Formula & Space group & Case & Method & Remark & Result \\
\hline
MnCrHf4Nb2N6 & P4mm & - & r2SCAN & the magnetic order is undecided & magnetization M 0.00 μB per atom \\
orthorhombic As$_2$Te$_3$ & Cmc2$_1$ & (021)-oriented surface & r2SCAN+D4 & - & surface energy per unit area 0.21 J/m2 \\
Ti3NbGe2 & I4mm & - & r2SCAN & - & magnetization M 0.00 μB per atom \\
orthorhombic MnCo$_2$B$_2$ & Cmmm & - & r2SCAN & - & shear modulus G 113 GPa; Young's modulus E 284 GPa \\
tetragonal Fe$_4$Al$_3$ & I4/mmm & - & r2SCAN & - & calculated density 5.67 g/cc; formation energy with respect to competing phases 38 meV/atom; cohesive energy per atom 4.40 eV per atom; Fermi-level density of states 0.33 per eV per atom \\
cubic Sc$_6$Ni$_8$Ru$_8$Si$_7$ & Fm-3m & - & r2SCAN & - & formation energy per atom -0.72 eV per atom \\
tetragonal Cr$_5$B & I-4m2 & - & r2SCAN & - & largest atom-resolved magnetic moment 2.45 μB; magnetization 0.00 T; abs((N_↑ − N_↓)/(N_↑ + N_↓)) at E$_F$ 0.00 % \\
monoclinic Ni$_3$RuSb$_3$ & C2/m & - & r2SCAN+rVV10 & - & formation energy per atom -0.15 eV per atom \\
tetragonal Sc$_2$In$_2$N$_3$ & P4/mmm & - & r2SCAN & - & formation energy per atom -0.99 eV per atom \\
BaHfSnTe₅ & P1̄ & - & r2SCAN & - & formation energy per atom -0.95 eV per atom \\
Al2ZrS5 & P3m1 & - & r2SCAN+rVV10 & - & theoretical lowest direct bandgap 1.77 eV \\
triclinic IrVO$_3$ & P-1 & - & r2SCAN+U & the magnetic order is undecided & magnetization M 0.21 μB per atom \\
Zr2WO7 & C2/m & - & r2SCAN+rVV10 & - & formation energy per atom -3.05 eV per atom \\
LuFe2CrO6 & R3 & - & r2SCAN & - & largest atom-resolved magnetic moment 3.77 μB; magnetization 0.33 T; energy of the lowest non-ferromagnetic order relative to the ferromagnetic state -228 meV per magnetic atom \\
tetragonal Mg$_4$Si & P-42$_1$c & - & r2SCAN & - & theoretical bandgap energy 0.00 eV \\
monoclinic Bi$_2$MnSnS$_6$ & C2/m & - & r2SCAN+rVV10 & - & V/N 22.0 Å^3/atom \\
monoclinic Fe$_2$AsSe$_3$ & Pm & - & r2SCAN & - & bulk modulus B$_0$ 116 GPa \\
hexagonal La$_2$Be$_2$GeSi & P-6m2 & (11-24)-oriented surface & r2SCAN & - & workfunction 3.20 eV \\
Mn6Ga2Ge & C2/m & - & r2SCAN & - & V/N 14.4 Å^3/atom \\
Ti3Ru2Os2Sb2 & R-3m & - & r2SCAN & - & magnetization M 0.00 μB per atom \\
monoclinic Ge$_2$MoO$_7$ & P2$_1$/m & - & r2SCAN+rVV10 & - & V/N 12.5 Å^3/atom \\
orthorhombic Mg$_2$Zn$_2$SiN$_4$ & Pbca & spin-unpolarized & r2SCAN & - & calculated density 4.35 g/cc; cohesive energy per atom 4.09 eV per atom \\
tetragonal Mo$_2$MnB$_2$ & P4/mbm & double counting: fixed, bands: r2scan, kelvin: 600 & r2SCAN+DMFT at 600 K with a fixed double counting, paramagnetic & - & E$_g$ (DMFT, paramagnetic) 0.0 eV; long-lived local magnetic moment (DMFT) 1.79 μB; DMFT instantaneous local magnetic moment 2.48 μB \\
trigonal VC$_7$S$_2$ & P3 & u: 5.8, j: 0.0, double counting: fixed, bands: r2scan, kelvin: 600 & r2SCAN+DMFT at 600 K with U = 5.8 eV, J = 0 eV and a fixed double counting & - & magnetic-ion contribution to the states at the poorer edge of the DMFT gap (0 if there is no gap or a wide band sets it) 0.00 % \\
monoclinic Sr$_2$Ga$_3$Si$_4$ & C2/m & - & r2SCAN & - & calculated density 4.01 g/cc; formation energy with respect to competing phases 79 meV/atom; cohesive energy per atom 3.75 eV per atom; Fermi-level density of states 0.18 per eV per atom \\
rhombohedral Zr$_4$C$_3$ & R-3m & - & r2SCAN & - & largest atom-resolved magnetic moment 0.07 μB; energy of the lowest non-ferromagnetic order relative to the ferromagnetic state -6.7 meV per magnetic atom \\
triclinic HoMnPS & P-1 & - & r2SCAN+rVV10 & 4f moments left out & magnetization M 0.00 μB per atom \\
beta-BiFeO3 & Pnma & - & r2SCAN+U & - & formation energy per atom -1.51 eV per atom \\
monoclinic NpPd$_2$Sb & P2$_1$/m & - & r2SCAN+rVV10 & the magnetic order is undecided & largest atom-resolved magnetic moment 3.61 μB; magnetization 0.00 T; abs((N_↑ − N_↓)/(N_↑ + N_↓)) at E$_F$ 0.00 %; energy of the lowest non-ferromagnetic order relative to the ferromagnetic state -3 meV per magnetic atom \\
monoclinic La$_2$ZrO$_5$ & C2/m & - & r2SCAN & - & V/N 16.2 Å^3/atom \\
tetragonal Ni$_3$ZrO$_5$ & P4/mmm & - & r2SCAN+U & the magnetic order is undecided & magnetization M 0.00 μB per atom \\
monoclinic Sr$_4$Nb$_5$O$_{15}$ & C2/m & (20-1)-oriented surface & r2SCAN & - & workfunction 3.16 eV \\